Simulation summary

| Compound | Space group | Method | Mean distance from the Rb site to its first shell of neighbours [Å] |
|---|---|---|---|
| Rb3NaAu2Sb2 | No. 6 | GGA-PBEsol | 3.879 |